{"formula": "ZnO:In with compensating cation vacancies, layered hexagonal with the layers fixed flat, cation-site fractions 8.33% In and 4.17% vacant", "case": "stress-free, one quasi-random Zn42In4O48 cell", "xc": "HSE06 on r2SCAN+rVV10 geometries", "remark": "not checked against measurements", "VBM position with the wurtzite VBM as zero, anion-aligned [eV]": -0.13, "E_CBM − E_CBM(wurtzite), aligned at the anions [eV]": 0.06}
{"formula": "In-Zn-O in the amorphous phase (In:Zn at. ratio 1:5)", "case": "O atom (of a hydroxyl; neighbours Zn at 1.98 Å (which has 3 O), Zn at 2.02 Å (4 O), Zn at 2.34 Å (6 O); H at 1.002 Å; 1.0 Å from the defect) at interstitial H (charge -1; as a hydroxyl; nearest metals Zn at 2.4 Å, Zn at 2.5 Å, Zn at 2.7 Å, Zn at 2.8 Å and Zn at 2.8 Å)", "xc": "r²SCAN", "remark": "such values missed their lab check; a learned potential made the glass; it may ionize in a larger cell; metals trap two of the electrons, and in HSE06 such forms are almost never as stable as charge +1; the sign means little, as η is near 1", "¹⁷O quadrupolar coupling constant C_Q [MHz]": 4.31, "quadrupolar asymmetry": 0.95}
{"formula": "hydroxyl-covered monoclinic ZrO2(-111) with a bridging OH density of 4.5 × 10¹⁴ cm⁻²", "case": "O atom (bonded to C, and to Zr of the surface) of intact adsorbed dicobalt hexacarbonyl tert-butylacetylene, coverage 0.75 per nm²", "xc": "r2SCAN+rVV10", "remark": "at best metastable, as a reacted form is lower", "bond distance R(O–C) [Å]": 1.15, "length of the O-Zr bond to the substrate [Å]": 2.71, "height above the topmost non-hydrogen atom of the adsorbate-free surface [Å]": 1.4}
{"formula": "(Ca, Zr)-codoped w-AlN with Ca on 8.33% and Zr on 8.33% of cation sites", "case": "(0001) film at -1% biaxial strain, one quasi-random Al40Ca4Zr4N48 cell, uniform polarization reversal through the layered hexagonal structure", "xc": "r2SCAN+rVV10", "remark": "not checked against measurements", "ferroelectric switching barrier [meV per formula unit]": 432.9, "reaction energy of polarization switching, E_final − E_initial, without dopant rearrangement [meV per formula unit]": 16.8, "half the switched polarization along c [μC/cm2]": 127.6}
{"formula": "rock salt ZnO with Na on 4.17% of the cation sites and compensating vacancies on 2.08% of the O sites", "case": "stress-free, one quasi-random Zn46Na2O47 cell", "xc": "GGA-PBEsol", "remark": "not checked against measurements", "a-axis lattice constant [Å]": 4.275}
{"formula": "bare InP(110)", "case": "surface P atom (bonded to In, and to F and Cl of the adsorbate; 1.8 Å above the adsorbate-free surface's top heavy atom) beside reacted ClF3 (split into Cl (on In and P), 2 × F (on In) and F (on P)), coverage 0.68 per nm²", "xc": "r2SCAN on r2SCAN+rVV10 geometries", "remark": "other products may be lower; less sure, as electrons probably drifted into a level that the hole pulls down", "Bader charge of P with the core hole (hole charge included) [e]": 0.84}
{"formula": "adsorbed CCHCHCC on IrAl(110) (mixed Al/Ir termination, Al precoverage 15.6 nm⁻²)", "case": "1.02 nm² cell", "xc": "RPBE//rev-vdW-DF2", "remark": "the same calculation in rev-vdW-DF2 missed its lab check on clean surfaces; the surface itself rearranges", "ΔE_form (ref. CH4(g) and H2(g)) [eV]": 8.40, "adsorption energy penalty vs. the clean surface (positive = weaker binding) [eV]": -0.03}
{"formula": "BN", "sg": "F-43m", "case": "C on N's site next to a vacancy of N, charge -1, spin 1/2, about Cs symmetry, nucleus: B with 3 N at 1.53 to 1.64 Å, 2.62 Å from the atom with the most spin, mean of 2 alike", "xc": "HSE", "remark": "in a test radical the isotropic part was over 25% off the all-electron value", "¹¹B Fermi contact term A_iso [MHz]": 109, "A_dip(¹¹B) (A∥ = A_iso + 2A_dip) [MHz]": 12.1}
{"formula": "TiSi2", "sg": "Fddd, orthorhombic", "case": "vanadium interstitial", "xc": "optB86b-vdW on r2SCAN geometries", "remark": "not checked against measurements", "solution energy of V relative to bulk V [eV]": 2.51}
{"formula": "Nb4N3", "sg": "I4/mmm, tetragonal", "case": "interstitial Ge diffusion", "xc": "r²SCAN", "QTAIM charge of Ge in the ground-state configuration [e]": -0.99, "m_Ge, lowest-energy state [μ_B]": 0, "ground-state relaxation volume [Å³]": 14.9, "shortest Ge-Nb distance in the lowest-energy state [Å]": 2.39, "shortest Ge-N distance in the lowest-energy state [Å]": 3.10}
{"formula": "reaction MoH2Cp2* → MoHCp2* + H* on Si-terminated tetragonal MoSi2(112) precovered with 7.3 H per nm²", "case": "1.65 nm² cell", "xc": "harmonic transition-state theory on optB88-vdW//rev-vdW-DF2", "remark": "the same calculation in rev-vdW-DF2 missed its lab check on clean surfaces' barriers; the surface itself rearranges; may be too fast, as any rise to the separated fragments isn't counted", "log₁₀ of the forward rate constant kf (s⁻¹) at 200 °C": 6.6, "log₁₀ of the forward rate constant kf (s⁻¹) at 300 °C": 7.7, "log₁₀ of the forward rate constant kf (s⁻¹) at 400 °C": 8.5}
{"formula": "bilayer of HfSSe (S-Hf-Se from the bottom) midway between AbC AbC and AbC BcA stacking", "case": "sites lettered from the bottom, anions in capitals", "xc": "rev-vdW-DF2", "remark": "not checked against measurements", "change in electrostatic potential from the bottom vacuum to the top vacuum [mV]": -45.6}
{"formula": "reaction Ir(EtCp)(CO)2* + O* → Ir(EtCp)(CO)* + CO2* on Ir(111) precovered with 7.4 O per nm²", "case": "1.61 nm² cell", "xc": "harmonic transition-state theory on RPBE//rev-vdW-DF2", "remark": "may be too fast, as any rise to the separated fragments isn't counted", "log10 k_fwd (s⁻¹ per site, unit coverages) at 200 °C": -7.5, "log10 k_fwd (s⁻¹ per site, unit coverages) at 300 °C": -3.9, "log10 k_fwd (s⁻¹ per site, unit coverages) at 400 °C": -1.4}
{"formula": "amorphous In-Ga-Zn oxide (In:Ga:Zn = 3:1:2)", "case": "O atom (neighbours Zn at 2.05 Å (which has 4 O), In at 2.08 Å (5 O), In at 2.13 Å (5 O), Zn at 2.21 Å (4 O); 2.48 Å from the defect) at an O vacancy (charge +2; the missing O was bonded to 2 In and 1 Zn; nearest metals Zn at 2.2 Å, In at 2.3 Å, In at 2.4 Å, Zn at 2.7 Å and In at 3.0 Å), 1 eV broadening, energy scale calibrated to ZnO's measured peak", "xc": "LAK with a full core hole on r2SCAN geometries", "remark": "such values missed their lab check; a learned potential made the glass; includes a lasting rearrangement of the glass", "onset energy of the oxygen K-edge NEXAFS spectrum at the 0.25 Mb level [eV]": 531.40, "E_centroid (O K-edge XAS, 528–548 eV) [eV]": 538.20, "photon energy of the 1st of 3 absorption maxima at the oxygen K edge [eV]": 533.8, "O K-edge XAS peak position (peak 2 of 3) [eV]": 536.6, "O K-edge absorption peak energy (3rd of 3 peaks) [eV]": 540.1}
{"formula": "amorphous GeO2 network", "case": "reaction Ge-O + NH3 → Ge-NH2 + H-O of one molecule with one Ge-O bond, at one 1.76 Å bond picked as typical, with the attacked Ge bonded to O at 1.74, O at 1.75, O at 1.76 and O at 1.77 Å, and the leaving O to 2 Ge at an angle of 126° to the bond", "xc": "r2SCAN on r2SCAN+rVV10 geometries", "remark": "barely checked against measurements; a learned potential made the glass; other bonds change too; probably about 0.2 eV too low, to judge by coupled cluster on molecules; the highest of 2 saddles; the attacked bond doesn't fully break; a higher saddle may lie on the way", "reaction barrier measured from the free molecule and the empty glass [eV]": 0.98}
{"formula": "MgO", "sg": "Fm-3m", "case": "Mn on Mg's site, charge 0, spin 5/2, about Oh symmetry, nucleus: O with 5 Mg at 2.06 to 2.11 Å and 1 Mn at 2.16 Å, 2.16 Å from the atom with the most spin, mean of 6 alike", "xc": "HSE", "PAW-sphere p spin population of the atom [electrons]": 0.035}
{"formula": "single Hf adatom on the Ag(100) surface", "xc": "r2SCAN+rVV10", "shortest interatomic distance to Ag at the equilibrium adsorption site (lowest in energy) [Å]": 2.72, "vertical distance above the outermost atom of the clean surface, at the minimum-energy site [Å]": 1.70, "net atomic charge from Bader analysis at the most stable site [e]": 1.07, "adatom spin moment magnitude (Hirshfeld) at the preferred adsorption site [μ_B]": 0.70}
{"formula": "Ni(cyclo[CCHCHCHCH]) adsorbed on Si-terminated NiSi2(111) precovered with 15.6 Ni per nm²", "case": "1.15 nm² cell", "xc": "r2SCAN+rVV10//rev-vdW-DF2", "remark": "the same calculation in rev-vdW-DF2 missed its lab check on clean surfaces; an adsorbed state may be short-lived; it binds differently on the clean surface", "adsorption energy penalty vs. the clean surface (positive = weaker binding) [eV]": 0.45}
{"formula": "Sr-site-substituted SrTiO3 in the perovskite structure (4 Ba per 8 f.u.)", "case": "one quasi-random cell, (110) film at 0% biaxial strain, space group Cc, pseudocubic axes a ≤ b", "xc": "DFT-LDA", "remark": "the same calculation in PBEsol on the r2SCAN+rVV10 structure missed its lab check; for one orientation of the dopants", "high-frequency dielectric constant along a": 6.33, "bb component of the electronic dielectric tensor": 6.33, "clamped-ion dielectric constant in the c direction": 6.32}
{"formula": "tetragonal polymorph of ZrO2 (P42/nmc) with 6.25% of its cation sites taken by Sr and 6.25% by W", "case": "stress-free, one quasi-random Zr28Sr2W2O64 cell", "xc": "r2SCAN+rVV10", "average Z*_Born(Sr) [e]": 2.59, "average Z*_Born(Zr) [e]": 5.45, "average Z*_Born(W) [e]": 6.48, "average Z*_Born(O) [e]": -2.67}
{"formula": "Langmuir–Hinshelwood step cyclo[C(CH)CHCHCHCH](a) + O(a) → cyclo[C(C)CHCHCHCH](a) + OH(a) over Rh(100)", "xc": "optB88-vdW//rev-vdW-DF2", "remark": "not checked against measurements", "reaction energy relative to isolated adsorbed species, without coadsorbate interactions [eV]": -0.05}
{"formula": "wurtzite CdSe, space group P6₃mc (No. 186), doped with Br at 1.39% of the Se sites (2.4×10^20 cm^-3)", "case": "periodic array of neutral dopants, at the undoped r2SCAN+rVV10 lattice, no spin-orbit coupling", "xc": "r²SCAN", "remark": "not checked against measurements", "EF − EC (rigid-band approximation, undoped host at the same electron concentration) [eV]": 0.813, "Fermi-level density of states N(EF) for the same number of electrons in rigid host bands [per eV per cm³]": 6.7e+20}
{"formula": "In-Zn-O in the amorphous phase (In:Zn at. ratio 2:1)", "case": "In atom (with a share of the trapped electrons; neighbours O at 2.12, 2.14, 2.21, 2.21 and 2.38 Å; nearest metal In at 2.81 Å; 4.39 Å from the defect) at interstitial H (charge -1; as a hydroxyl; nearest metals In at 2.4 Å, In at 2.5 Å, In at 2.6 Å, Zn at 2.6 Å and In at 2.9 Å)", "xc": "r²SCAN", "remark": "not checked against measurements; a learned potential made the glass; the structure isn't a minimum in HSE06; it may ionize in a larger cell; metals trap two of the electrons, and in HSE06 such forms are almost never as stable as charge +1; includes a lasting rearrangement of the glass; without the cell's charged background, about 0.2 eV higher per unit of positive charge; with the core hole its sign may differ", "initial-state contribution to the In 1s binding energy shift from the average over In atoms in the defect-free film [eV]": 0.23, "defect-induced initial-state shift in the In 1s binding energy of the same atom [eV]": 0.12}
{"formula": "reaction SiH3CH3* → CH3* + SiH3* on Ru/Si-terminated CsCl-type RuSi(110) precovered with 8.2 CH3 per nm²", "case": "0.97 nm² cell", "xc": "harmonic transition-state theory on RPBE//rev-vdW-DF2", "remark": "the surface itself rearranges; the layer rearranges into a higher form than its reference, and a lower one may exist; the saddle has no imaginary mode on a rigid slab; the saddle is mainly another motion than the bond's breaking; the reactant is unbound in this method, so this means little", "log₁₀ of the forward rate constant kf (s⁻¹) at 200 °C": -14.9, "log₁₀ of the forward rate constant kf (s⁻¹) at 300 °C": -10.2, "log₁₀ of the forward rate constant kf (s⁻¹) at 400 °C": -6.9}
{"formula": "α-In2Se3-structured Al2Se3 bilayer, back to back with the fourfold sides outermost, AbBcA BaCcB → AbBcA CbAaC sliding", "case": "sites lettered from the bottom, anions in capitals", "xc": "optB86b-vdW", "remark": "not checked against measurements; sensitive to the choice of valence shells", "shear domain wall energy γDW from the Frenkel-Kontorova model [eV/nm]": 0.740, "tensile DW energy (FK model) [eV/nm]": 1.257, "tensile domain wall width (Frenkel-Kontorova model) [nm]": 7.67}
{"formula": "1T-HfS2", "sg": "P-3m1, trigonal", "case": "Co at the Hf position (Co_{Hf}), in the growth that favours it most, with chemical potentials relative to the elements of -0.9 eV for Co and -4.75 eV for Hf", "xc": "r2SCAN+rVV10 with HSE06 band edges", "remark": "not checked against measurements", "defect formation energy at the valence band maximum (q = +1) [eV]": 2.10, "defect formation energy at the valence band maximum (q = 0) [eV]": 1.96, "defect formation energy at the valence band maximum (q = -1) [eV]": 2.30, "defect formation energy at mid-gap [eV]": 1.37}
{"formula": "α-cristobalite SiO2(101) with 4.9 single silanols per nm²", "case": "C atom (in C6H18ClInSbSi2; bonded to 3 H and Si; one of 6 alike) of the adsorbed product of the step O-InCl2* + Sb(SiMe3)3 → O-InCl(Sb(SiMe3)2)* + SiMe3Cl (earlier: InCl3 monomer binds at O-H and loses Cl as HCl), coverage 0.61 per nm²", "xc": "HSE06 ΔSCF on r2SCAN+rVV10 geometries", "remark": "its lab check passed, but had no case like this; the product may have lower forms; less sure, as electrons probably drifted into a level that the hole pulls down", "EB(C 1s) (adsorbate-free surface E_vac = 0, calibrated to one experimental line) [eV]": 289.76}
{"formula": "ordered Hf0.5Zr0.5O2", "sg": "Pc, monoclinic", "case": "W-O pair (W_{Hf}–O_{i}), polar orthorhombic phase, Hf and Zr in alternate (001) planes, charge +1, spin 1/2, about C1 symmetry", "xc": "DD-PBE0 on HSE06 geometries", "remark": "this charge is never the stable one", "N↑ − N↓ summed over all Hf atoms [electrons]": 0.00, "N↑ − N↓ summed over all O atoms [electrons]": 1.03, "N↑ − N↓ summed over all W atoms [electrons]": -0.03, "N↑ − N↓ summed over all Zr atoms [electrons]": 0.00}
{"formula": "amorphous GeSe2 network", "case": "reaction Ge-Se + NH3 → Ge-NH2 + H-Se of one molecule with one Ge-Se bond, at one 2.37 Å bond picked for a low transition state, with the attacked Ge bonded to 4 Se, and the leaving Se to 2 Ge at an angle of 101° to the bond", "xc": "transition-state theory on r2SCAN+rVV10", "remark": "not checked against measurements; a learned potential made the glass; a higher saddle may lie on the way; no tunnelling or back reaction", "decadic logarithm of the kinetic prefactor in s⁻¹ with the zero-point vibrational term at 900 °C": 14.0}
{"formula": "AlN", "case": "Mg-vacancy pair (Mg_{Al}–V_{N}), charge -1, spin 1/2, about Cs symmetry, nucleus: N with 4 Al at 1.88 to 1.90 Å, 1.9 Å from the atom with the most spin", "xc": "r2SCAN on HSE06 geometries", "e²Qq/h (¹⁴N) [MHz]": -0.06, "Voronoi spin population of the atom [electrons]": 0.055}
{"formula": "bixbyite In2O3", "sg": "Ia-3, cubic", "case": "Ir at the In position (Ir_{In}), on the In site with 6 O neighbours at a mean 2.18 Å, net spin 2 μB at charge +2 and 1 μB at charge +1", "xc": "r²SCAN", "remark": "such energies were too low in their lab check", "photon energy of vertical emission on electron capture at charge +2, if radiative [eV]": 0.33, "vertical absorption energy for exciting an electron from the defect at charge +1 to the conduction band [eV]": 1.57}
{"formula": "rutile SnO2", "case": "Os at the Sn position (Os_{Sn}), net spin 3 μB at charge +1 and 2 μB at charge 0", "xc": "DD-r2SCAN", "remark": "such values missed their lab check", "Franck–Condon shift dFC in charge state +1, from the geometry of charge state 0 [eV]": 0.73, "Huang–Rhys factor S for relaxation in charge state +1 from the geometry of charge state 0": 14, "effective phonon energy ħΩ in charge state +1, along the +1/0 configuration coordinate [meV]": 42, "Franck–Condon shift dFC in charge state 0, from the geometry of charge state +1 [eV]": 0.73, "Huang–Rhys factor S for relaxation in charge state 0 from the geometry of charge state +1": 14, "effective phonon energy ħΩ in charge state 0, along the +1/0 configuration coordinate [meV]": 42}